Compound, Symmetry, System, Theory, Result
ZrTiAs2Se2, Imm2, -, r2SCAN, DOS near E_F (about ±0.4 eV) 0.221 states/eV per atom
Cd₁₅YSe₁₆, No. 229, -, rVV10, DOS near E_F (about ±0.4 eV) 0.072 states/eV per atom
hexagonal yttrium disilicide, -, "substitutional Li impurity at the Si site (LiSi), 1 in 16", PBEsol, DOS near E_F (about ±0.4 eV) 0.455 states/eV per atom
Al₄CuRu₃, No. 47, "neutral Al antisite on the Ru site (AlRu) (8-fold site), 32-atom cell", HSE06, DOS near E_F (about ±0.4 eV) 0.240 states/eV per atom
CuIrLa₂Mg₄, No. 38, -, r2SCAN+SOC, DOS near E_F (about ±0.4 eV) 0.563 states/eV per atom
NiPS, No. 29, -, PBEsol, DOS near E_F (about ±0.4 eV) 0.561 states/eV per atom; polycrystalline shear modulus in the Voigt-Reuss-Hill approximation 69.66 GPa; Young's modulus E in the Hill approximation 179.2 GPa; Poisson's ratio (Hill) 0.287; polycrystalline longitudinal sound velocity 6.851 km/s; transverse wave speed c_T in a polycrystalline solid 3.747 km/s
Pt₇Sc₃Si₄, No. 2, -, r2SCAN, DOS near E_F (about ±0.4 eV) 0.412 states/eV per atom
BaMnGa2Ge, P2/m, "In substituting for Ge, 1 in 6", HSE06, DOS near E_F (about ±0.4 eV) 0.280 states/eV per atom